Task: estimate the r2SCAN result for Fe2 Ni7 Y3 [R-3m].
Answer: average atomic basin volume of yttrium from Bader analysis 14.6 Å^3, average atomic basin volume of iron from Bader analysis 12.8 Å^3 and average atomic basin volume of nickel from Bader analysis 15.0 Å^3